First-principles data

amorphous SiO₂ surface with 4.1 OH groups per nm², band of the C-C stretch of CH bonded to two C and Hf (2 modes per cell) at the reacting site after the step O-H* + (O)2Hf(C5H5)(NMe2)* → (O)3Hf(C5H5)* + HNMe2 (earlier: HfCp(NMe2)3 binds at O-H and loses NMe2 as HNMe2, then the grafted group loses NMe2 as HNMe2 to another O-H), 1.5 nm² supercell by rev-vdW-DF2 (remark: not checked against measurements; one small patch, and a learned potential made the glass; the product may have lower forms) → infrared intensity (per cell, field normal to the surface) 0.1 km/mol